Simulation summary

| Formula | Case | Method | Remark | Passivation reaction energy (negative = exothermic) with N2 and O2 molecules as reservoirs, EF at mid-gap of Si [eV] |
|---|---|---|---|---|
| O vacancy with 2 N in place of 2 O beside it near the interface of HfO2 on Si(001) | 0.3 Å inside the amorphous HfO2 layer from interface 1, the top (001) Si face | HISS | one site in one model; the defect moves or rebonds away from this site; a nearby site is lower; includes a wider rearrangement of the stack; not checked against measurements | 4.75 |